compound	case	theory	remark	net Bader charge of the tungsten atom in the ground state [e]	Bader charge of W with the core hole (hole charge included) [e]
pristine tungsten (110) substrate	surface W atom (bonded to 10 W, and to 2 O of the adsorbate; 0.1 Å above the adsorbate-free surface's top heavy atom) beside reacted RuO4 (split into Ru (on W) and 4 × O (on W)), adsorbate coverage of 0.88 per nm²	r2SCAN on r2SCAN+rVV10 geometries	other products may be lower	0.63	0.09